Simulation summary

a-SiO2 (4.1 Si-CH3/nm²), surface C atom (bonded to 3 H; 1.3 Å below the adsorbate-free surface's top heavy atom) beside reacted atomic Cl (bonded to the surface, from which CH3 came loose), at a coverage of 0.69/nm²; r2SCAN ΔSCF on r2SCAN+rVV10 geometries (remark: its lab check passed, but had no case like this; one small patch, and a learned potential made the glass; other products may be lower; about the mean of a spin-split line); core-level C 1s binding energy (from the vacuum level of the adsorbate-free surface, calibrated to one measured line) 290.35 eV
Mo(110) surface with a 1/2 ML (2×1) oxygen overlayer in threefold sites, C atom (in C2F3O2; bonded to 3 F and C) of reacted CF3COOH (split into C2F3O2 (on Mo) and H (on Mo)), at a coverage of 0.89/nm²; PBEsol ΔSCF on r2SCAN+rVV10 geometries (remark: its lab check passed, but had no case like this; other products may be lower); core-level C 1s binding energy (from the Fermi level, calibrated to one measured line) 291.70 eV
surface-hydroxylated m-HfO2(-111) (2.3 OH_t and 2.3 OH_br per nm²), C atom (in C7H9Ru; bonded to 2 H and 2 C) of the adsorbed product of the step O-H* + Ru(EtCp)(dmpd) → O-Ru(EtCp)* + Hdmpd (dmpd = 2,4-dimethylpentadienyl), at a coverage of 0.76/nm²; HSE06 ΔSCF on r2SCAN+rVV10 geometries (remark: its lab check passed, but had no case like this; the product may have lower forms); core-level C 1s binding energy (from the vacuum level of the adsorbate-free surface, calibrated to one measured line) 290.33 eV
Ru(0001)-(2×2) with 0.25 ML of O in hcp sites, C atom (bonded to 3 H and C) of intact adsorbed BuOH, at a coverage of 0.99/nm²; PBEsol ΔSCF on r2SCAN+rVV10 geometries (remark: its lab check passed, but had no case like this; the hole is probably overscreened in this small cell); core-level C 1s binding energy (from the Fermi level, calibrated to one measured line) 284.37 eV